Calculated properties

compound  space group  functional  result
Tl6Br3ClF2  C2/m  r2SCAN+rVV10  average volume per atom 29.2 Å³ per atom
Ca3Ir2C  C2/c  r2SCAN meta-GGA  elastic modulus c46 1.3 GPa
Sr2RuTaO6  Fm-3m  r2SCAN meta-GGA  DOS at EF 0.32 per eV per atom
Y2Ru2Ga2C  C2/m  r2SCAN meta-GGA  DOS at EF 0.38 per eV per atom
Tb3Ga5O12  Ia-3d  r2SCAN meta-GGA  E(VB) − E(VB−1) 0.00 eV
Ca2TeO5  P21/c  r2SCAN meta-GGA  mean atoms-in-molecules (AIM) basin volume for Ca 12.0 Å3; mean atoms-in-molecules (AIM) basin volume for Te 8.6 Å3; mean atoms-in-molecules (AIM) basin volume for O 14.5 Å3
V2RhPd  P4/mmm  r2SCAN meta-GGA  V–Rh nearest-neighbor distance 2.64 Å; smallest palladium–palladium separation d_min 2.71 Å
NbCrB  Pnma  r2SCAN meta-GGA  DOS at EF 0.40 per eV per atom
RbK2RuO4  I-4  r2SCAN meta-GGA  critical temperature for antiferromagnetic order 2.8 K; molecular-field ordering temperature 7.2 K; paramagnetic Curie temperature θp -13 K; magnon bandwidth 5.0 meV; maximum magnon velocity 3.3 km/s
Y8CAs3Te3  R-3m  r2SCAN+rVV10  Bader partial charge averaged over Y sites 1.67 e; Bader partial charge averaged over C sites -2.45 e; Bader partial charge averaged over As sites -2.09 e; Bader partial charge averaged over Te sites -1.55 e
ordered LiBr0.2Cl0.8  C2/m  r2SCAN meta-GGA  me* (DOS) 0.45 m0; NC (300 K) 7.6e+18 cm^-3; energy separation between the two lowest conduction bands 1.04 eV; effective mass of holes 1.2 m0; valence band DOS mass 3.0 m0; 300 K effective density of valence-band states NV 1.3e+20 cm^-3
CsRb2KAu4  R-3m  HSE06 hybrid DFT  calculated minimum direct band gap 1.72 eV; calculated Eg^SOC 0.35 eV; calculated minimum direct band gap with spin-orbit coupling 1.27 eV
Pu2BrF4  R-3m  r2SCAN+U  2p-projected electron count per F site in the occupied bands 5.5; F 2p-band center vs. EF (occupied states) -7.71 eV
Ag3ThI2Br6  C2/m  r2SCAN+rVV10  4d-projected electron count per Ag site in the occupied bands 9.8; Ag 4d-band center vs. EF (occupied states) -3.03 eV; 6d-projected electron count per Th site in the occupied bands 2.1; 5f-projected electron count per Th site in the occupied bands 0.6; Th 5f-band center vs. EF (occupied states) -1.97 eV; 5p-projected electron count per I site in the occupied bands 5.3
Sc2MnSi2  P4/mbm  r2SCAN meta-GGA  smallest silicon–silicon separation d_min 2.43 Å; Mn–Si nearest-neighbor distance 2.54 Å; Sc–Si nearest-neighbor distance 2.71 Å
BaAg2P2  I4/mmm  r2SCAN meta-GGA  Bader partial charge averaged over Ba sites 1.33 e; Bader partial charge averaged over Ag sites 0.06 e; Bader partial charge averaged over P sites -0.73 e
Y2Rh12P7  P-3  r2SCAN meta-GGA  mean interband ε″ (800–2500 nm) 27
LiTlZnSe2  C2/m  r2SCAN + SOC  spin splitting of the valence band 0.00 meV; k-linear spin-splitting coefficient of the valence band 0.00 eV Å; spin splitting of the conduction band 0.00 meV; k-linear conduction-band spin-splitting coefficient 0.00 eV Å
NdCoIn5  P4/mmm  r2SCAN meta-GGA  5p-projected electron count per In site in the occupied bands 2.0; In 5p-band center vs. EF (occupied states) -3.20 eV
C6H18N4O4  P21/c  r2SCAN+rVV10  effective mass of electrons 1.60 m0
SrYON  Pbcm  HSE06 hybrid DFT  calculated band gap 2.29 eV
triple perovskite Sr3NiTa2O9  -  r2SCAN+U  calculated minimum direct band gap 3.91 eV; calculated Eg^SOC 3.63 eV
Sr3Al4O9  P-1  r2SCAN meta-GGA  K/G 2.39; longitudinal wave velocity 6.17 km/s; transverse sound velocity 3.20 km/s; average sound velocity 3.58 km/s; Debye temperature 438 K; κph,min 1.2 W/(m K)
NaAu(CN3S2)2·3H2O  P-1  r2SCAN+rVV10  electron effective mass along a 1.2 m0; effective electron mass at 8° to the b* axis 26 m0